First-principles data

With r2SCAN ΔSCF, we obtain for a Zn atom (neighbours O at 1.98, 2.00 and 2.01 Å; H at 1.65 Å; nearest metal Zn at 2.66 Å; 1.65 Å from the defect) at an O vacancy holding one H (charge +1; as H on metal; the missing O was bonded to 1 Ga and 3 Zn; nearest metals Zn at 1.8 Å, Zn at 1.9 Å, Zn at 2.6 Å, Ga at 3.0 Å and In at 3.4 Å) in amorphous InGaZnO4 (remark: not checked against measurements; a learned potential made the glass; without the cell's charged background, about 0.2 eV higher per unit of positive charge) a Zn 2p core-level binding energy shift relative to the Zn average in the defect-free film of 0.41 eV.